Calculated properties

clausthalite (lead selenide), (111) slab, terminated by a half layer of Pb over Se; r²SCAN+rVV10; mean tensile surface stress (τ11 + τ22)/2 0.3 N/m
Y₆Mg₅Bi (Immm, no. 71), (011) slab, terminated by a half layer of Bi over Y; r2SCAN; mean tensile surface stress (τ11 + τ22)/2 0.3 N/m
ZrCuGa (P6₃/mmc, no. 194), (101̄0) slab, terminated by CuGa over 2 Zr; r2SCAN; mean tensile surface stress (τ11 + τ22)/2 3.0 N/m
Sc₃SnB (Pm3̄m, no. 221), (111) slab, terminated by a half layer of B over Sc₃Sn; r2SCAN; mean tensile surface stress (τ11 + τ22)/2 0.8 N/m
LaCr₄Al₈ (I4/mmm, no. 139), (110) slab, terminated by a half layer of LaCr₂ over 2 Al; r2SCAN; mean tensile surface stress (τ11 + τ22)/2 0.6 N/m
hexagonal Laves phase SmOs₂, (0001) slab, terminated by a half layer of Os over Sm; r2SCAN; mean tensile surface stress (τ11 + τ22)/2 0.1 N/m
La₅AgZn₄ (P4/mmm, no. 123), (105) slab, terminated by La₅AgZn₄ over La₅AgZn₄; r2SCAN; mean tensile surface stress (τ11 + τ22)/2 0.7 N/m
YVO₂(SeO₃)₂ (Aem2, no. 39), (110) slab, terminated by O over O and O; r2SCAN; mean tensile surface stress (τ11 + τ22)/2 0.0 N/m
BaAl4 (I4/mmm), (001) surface, ending in half a plane of Ba over Al; r2SCAN; mean tensile surface stress (τ11 + τ22)/2 1.2 N/m
Ba₂YInTe₅ (Cmc2₁, no. 36), (100) slab, terminated by a half layer of Ba₂YInTe₅ over Ba₂YInTe₅; r²SCAN+rVV10; mean tensile surface stress (τ11 + τ22)/2 0.2 N/m
Zr5Al3C (P63/mcm), (0001) surface, ending in half a plane of Zr2C over Zr3Al3; r2SCAN; mean tensile surface stress (τ11 + τ22)/2 0.4 N/m
Sr(BF₄)₃ (P6₃/m, no. 176), (101̄0) slab, terminated by a half layer of F over a half layer of F and B; r2SCAN (remark: The work function lies outside the usual range, so it may be wrong); mean tensile surface stress (τ11 + τ22)/2 0.3 N/m
Cu₂AuGa (Pmmn, no. 59), (100) slab, terminated by Cu₂AuGa over Cu₂AuGa; r2SCAN; mean tensile surface stress (τ11 + τ22)/2 3.6 N/m
C14 Laves phase ErOs₂, (0001) slab, terminated by a half layer of Os over Er; r2SCAN; mean tensile surface stress (τ11 + τ22)/2 0.8 N/m
MnP-type FeP (Pnma), (101) surface, ending in P over P and 2 Fe; r2SCAN; mean tensile surface stress (τ11 + τ22)/2 1.2 N/m
MnPt7 (Fm-3m), (110) surface, ending in half a plane of Pt over MnPt3; r2SCAN; mean tensile surface stress (τ11 + τ22)/2 2.9 N/m
Ca₁₀Si₆F (I4̄2m, no. 121), (101) slab, terminated by a half layer of SiF over Ca; r2SCAN; mean tensile surface stress (τ11 + τ22)/2 -0.1 N/m
CeRhAs (Pnma, no. 62), (101) slab, terminated by As over Rh; r2SCAN; mean tensile surface stress (τ11 + τ22)/2 0.7 N/m
Ag₂Te₂S (C2/m, no. 12), (100) slab, terminated by Te over Ag; r²SCAN+rVV10; mean tensile surface stress (τ11 + τ22)/2 0.4 N/m
2H delafossite silver aluminate, (213̄0) slab, terminated by AgO₂ over 2 Al; r2SCAN; mean tensile surface stress (τ11 + τ22)/2 1.1 N/m
Ba₃Ag₄Au₂ (C2/m, no. 12), (313̄) slab, terminated by Ba₃Ag₄Au₂ over Ba₃Ag₄Au₂; r2SCAN; mean tensile surface stress (τ11 + τ22)/2 0.4 N/m
L21 Co₂TaGa, (100) slab, terminated by a half layer of Co over TaGa; r2SCAN; mean tensile surface stress (τ11 + τ22)/2 3.5 N/m
cubic nickel diphosphide, (100) slab, terminated by P over Ni; r2SCAN; mean tensile surface stress (τ11 + τ22)/2 -2.8 N/m
ScTi3N4 (Cmmm), (110) surface, ending in half a plane of ScTi over 2 N; r2SCAN; mean tensile surface stress (τ11 + τ22)/2 0.8 N/m